Simulation summary

Compound & Symmetry & Case & Method & Remark & m$_e$* [m_0] \\
\hline
SnGeSSe & Pm, no. 6 & shear strain of +2.25% between the [100] and [001] directions & GLLB-SC & - & 0.31 \\
CaBi$_2$O$_6$ & P$\bar{3}$1m, no. 162 & - & WC & - & 0.29 \\
lead(II) metasilicate & Amm2, no. 38 & - & r2SCAN & - & 0.24 \\
lithia & P4$_2$/mnm, no. 136 & - & MN15-L & - & 0.59 \\
PbCdZnSe$_3$ & P3m1, no. 156 & - & TASK & - & 0.74 \\
CsK$_2$AsO$_4$ & I$\bar{4}$2m, no. 121 & uniaxial strain ∥ [110]: -1% & HSE06 & - & 0.43 \\
sodium aluminum double tungstate & P$\bar{3}$m1, no. 164 & - & PBEsol & doubtful & 2.41 \\
HfSn$_2$SSe$_5$ & P3m1, no. 156 & uniaxial strain ∥ [1$\bar{1}$00]: +1.5% & r2SCAN+D3(BJ) & - & 0.42 \\